| Crystal | Space group | Case | measured | Method | Formation energy [eV atom⁻¹] |
|---|---|---|---|---|---|
| barium vanadium oxide (Ba2V2O5) | P4/mmm | - | - | DFT-r2SCAN | -2.77 |
| lithium nickel silicide (LiNi2Si) | Fm-3m | - | - | DFT-r2SCAN | -0.48 |
| intermetallic Zr2HgZn2 | P4/mbm | - | - | DFT-r2SCAN | -0.33 |
| Ge3SbTe2 | P-3m1 | - | - | r²SCAN+rVV10 | 0.07 |
| GaAl2As3 | P3m1 | - | - | DFT-r2SCAN | -0.57 |
| lanthanum thorium oxide (La2Th3O9) | I-4m2 | - | - | DFT-HSE06 | -3.81 |
| cesium aluminum silicide (CsAl3Si) | Pnma | - | - | DFT-r2SCAN | 0.04 |
| lanthanum scandium antimonide (LaScSb2) | R-3m | - | - | DFT-r2SCAN | -1.30 |
| PtSn2S6 | P-31m | - | - | HSE06+D3 | -0.51 |
| neodymium manganese oxide (Nd7Mn9O28) | Pm | - | - | r²SCAN+U | -2.66 |
| SiAs12O20 | I-4 | - | - | HSEsol | -1.38 |
| barium thorium nitride (Ba2Th3N4) | P-3m1 | - | - | DFT-r2SCAN | -1.36 |
| lead aluminum oxide (PbAl2O5) | Cmcm | - | - | DFT-HSE06 | -2.14 |
| lanthanum nickel iridium phosphide (La3NiIr2P3) | I41md | - | - | revTPSS | -1.14 |
| LiSi11B6 | Cmce | - | - | DFT-r2SCAN | -0.04 |
| K2Ge2S5·H2O | P1 | - | - | DFT-r2SCAN | -0.91 |
| titanium niobium sulfide (TiNbS4) | C2/m | - | - | rev-vdW-DF2 | -1.25 |
| vanadium molybdenum silicide (V2MoSi) | P42/mmc | - | - | DFT-r2SCAN | -0.49 |
| cristobalite-type BPO4 | - | - | - | DFT-r2SCAN | -2.48 |
| titanium tin oxide (TiSn3O8) | Pmm2 | no spin | - | DFT-r2SCAN | -2.21 |
| Y3Te2Se | P-3m1 | - | - | DFT-r2SCAN | -1.68 |
| copper scandium zirconium nitride (CuSc3Zr4N8) | R-3m | - | - | DFT-r2SCAN | -1.77 |
| strontium manganese beryllium arsenide (SrMn4Be10As10) | C2/m | - | - | DFT-r2SCAN | -0.33 |
| intermetallic Y6Ni2Rh | Immm | - | - | DFT-r2SCAN | -0.36 |
| Ga2TaNb3O12 | C2/m | - | - | DFT-r2SCAN | -2.66 |
| intermetallic NiCd | Fd-3m | - | - | DFT-r2SCAN | -0.01 |
| cesium copper oxide (CsCuO) | Ibca | - | - | r²SCAN+U | -1.10 |
| GeAs2Te4 | R-3m | - | - | r²SCAN+D4 | 0.01 |
| CdZn2I6 | Fdd2 | - | - | r²SCAN+rVV10 | -0.66 |
| CaSn2(OH)6 | R-3 | - | - | DFT-r2SCAN | -1.41 |
| LiNbO3-type TiNiO3 | - | - | TiNiO3 (R-3): formation enthalpy -1202.4 kJ/mol, or -2.4924 eV/atom (298 K) | DFT-r2SCAN | -2.47 |
| Ni5O4S | P63/mmc | - | - | DFT-r2SCAN | -0.94 |